DFT-PBE run on OsYCl (P4/nmm, tetragonal), ISPIN = 1 finished: ρ_calc = 7.36 g/cc, cohesive energy Ec = 5.58 eV per atom, DOS(EF) = 1.01 per eV per atom
r²SCAN+rVV10 run on InCl (Cmcm, orthorhombic) finished: ρ_calc = 4.44 g/cc, formation energy with respect to competing phases = 7 meV atom⁻¹, cohesive energy Ec = 2.98 eV per atom [experiment: density = 4.18 g/cm³ (red form); InCl (P213): cohesive energy = 2.95 eV per atom]
DFT-r2SCAN run on VCa2O4 (Cmce, orthorhombic) finished: ρ_calc = 3.92 g/cc, formation energy with respect to competing phases = 10 meV atom⁻¹, cohesive energy Ec = 5.96 eV per atom, DOS(EF) = 0.25 per eV per atom
r²SCAN+rVV10 run on TaF3 (P-62m) finished: ρ_calc = 7.13 g/cc, formation energy with respect to competing phases = 573 meV atom⁻¹, cohesive energy Ec = 5.33 eV per atom